Within DFT (r2SCAN), ScRh3B2 in P6/mmm (shear strain of +3% between the [0001] and [1-100] directions) is found to have a lowest zone-center optical phonon frequency (negative if imaginary) of -26.68 1/cm.
Ga2Al2PAs3 in Fmm2 ((001) biaxial strain, ε = -1.5%) was studied in DFT (r2SCAN), where its lowest zone-center optical phonon frequency (negative if imaginary) equals 95.69 1/cm, its mean clamped-ion dielectric constant equals 9.256 and its directionally averaged long-wavelength refractive index equals 3.042.
Within PET-OMat-S (machine-learned potential), Ta3Sc2Zn in P4/mmm is found to have a lowest zone-center optical phonon frequency (negative if imaginary) of 48.00 1/cm.
Within DFT-PBEsol, Y2SiS in P4/mmm (fixed Y2SiSe cell) is found to have a lowest zone-center optical phonon frequency (negative if imaginary) of 105.3 1/cm.
SrAl2Ge2O8 in P-3 was studied in DFT (r2SCAN), where its lowest zone-center optical phonon frequency (negative if imaginary) equals 87.31 1/cm.
Within hybrid DFT (HSE06), Sc2SiTe in R-3m (+2% (10-10) biaxial strain, out-of-plane dimension fixed) is found to have a lowest zone-center optical phonon frequency (negative if imaginary) of 114.0 1/cm.
Within PET-OMat-S (machine-learned potential), InP3Sb4 in Cm (fixed InB3Sb4 cell) is found to have a lowest zone-center optical phonon frequency (negative if imaginary) of -78.96 1/cm.
Within PET-MAD-S 1.6+D3(BJ) (machine-learned potential), H6O2ICl in R3m (-1% biaxial strain in the (0001) plane) is found to have a lowest zone-center optical phonon frequency (negative if imaginary) of 68.29 1/cm.
CrMn2Ga in Fm-3m (+1.2% biaxial strain in the (001) plane) was studied in DFT-PBEsol (remark: doubtful), where its lowest zone-center optical phonon frequency (negative if imaginary) equals 118.4 1/cm.
Within DFT (r2SCAN), Sr2ZnAsBi in P21/m is found to have a lowest zone-center optical phonon frequency (negative if imaginary) of 35.45 1/cm, an average lattice thermal conductivity at room temperature of 1.377 W m-1 K-1 and an average κ_L at room temperature (isotopically pure) of 1.381 W m-1 K-1.
Within BEEF-vdW, Ti2Cd in I4/mmm is found to have a lowest zone-center optical phonon frequency (negative if imaginary) of 101.3 1/cm.
Zr2GaSb3 in P-4m2 (shear strain of +1.2% between the [100] and [001] directions) was studied in DFT-PBEsol, where its lowest zone-center optical phonon frequency (negative if imaginary) equals 86.58 1/cm.
Within DFT-PBEsol, V2Rh in Fd-3m (on the lattice of Fe2Rh) is found to have a lowest zone-center optical phonon frequency (negative if imaginary) of 166.5 1/cm.
Cd6SeTe3S2 in C2 was studied in PET-MAD-S 1.6 (machine-learned potential), where its lowest zone-center optical phonon frequency (negative if imaginary) equals -37.62 1/cm.
Within DFT-PBEsol, OsSi4Sb4 in P1 is found to have a lowest zone-center optical phonon frequency (negative if imaginary) of 93.13 1/cm.
Zn2Cu in P4/nmm (-2.4% biaxial strain in the (001) plane) was studied in PET-OMat-S (machine-learned potential), where its lowest zone-center optical phonon frequency (negative if imaginary) equals 58.47 1/cm.
Ga3P2Sb in P-4m2 (fixed Al3P2Sb cell) was studied in DFT (r2SCAN), where its lowest zone-center optical phonon frequency (negative if imaginary) equals 48.39 1/cm.
Sr2PtH4 in I4/mmm was studied in optB88-vdW, where its lowest zone-center optical phonon frequency (negative if imaginary) equals 85.04 1/cm.
MgGaAlSeSTe2 in P1 (+1.5% (010) biaxial strain, out-of-plane dimension fixed) was studied in DFT (r2SCAN), where its lowest zone-center optical phonon frequency (negative if imaginary) equals 68.11 1/cm, its mean clamped-ion dielectric constant equals 5.937 and its directionally averaged long-wavelength refractive index equals 2.437.
Within hybrid DFT (HSE06), KAgH2F4 in I422 is found to have a lowest zone-center optical phonon frequency (negative if imaginary) of -55.31 1/cm.
SrLi4P2 in R-3m was studied in DFT (r2SCAN), where its lowest zone-center optical phonon frequency (negative if imaginary) equals 118.7 1/cm.
Within PET-MAD-S 1.6 (machine-learned potential), PbGeSTe in Cm is found to have a lowest zone-center optical phonon frequency (negative if imaginary) of 24.39 1/cm.
InScCu2O2Te2 in P4mm (at 10 GPa) was studied in hybrid DFT (HSE06), where its lowest zone-center optical phonon frequency (negative if imaginary) equals 67.01 1/cm.
Within DFT (LDA), scheelite-type yttrium arsenate is found to have a lowest zone-center optical phonon frequency (negative if imaginary) of 154.3 1/cm, a mean clamped-ion dielectric constant of 4.034, a directionally averaged long-wavelength refractive index of 2.009 and an extraordinary minus ordinary refractive index of -0.040.